Computed values

DFT-HSE06 predicts that Ca$_2$Cs$_3$F$_9$Hg (P-3m1) has a theoretical bandgap of 5.79 eV.
DFT-r2SCAN predicts that Al$_{20}$LaTi$_2$ (Fd-3m) has a theoretical bandgap of 0.00 eV.
DFT-r2SCAN predicts that MnRhZn (Cm) has a theoretical bandgap of 0.00 eV.
DFT-HSE06 gives BiO$_6$PdSb (P312) a theoretical bandgap of 1.91 eV.